Computed values

initially bare NiSi(010), in the setting Pnma, whose b is the shortest axis, after adsorbing 14.2 H per nm², 1.13 nm² cell | r²SCAN+rVV10 (remark: a rebuilt layer, which a real surface needn't reach; from a provisional projection; the starting surface has a lower form) | ICOHP_avg of unbroken back bonds to Ni and Si (pre-modification, surface Si that bonds to 1 added H): -2.22 eV | average ICOHP of intact back bonds to Ni and Si after modification, for surface Si bonded to 1 added H: -2.14 eV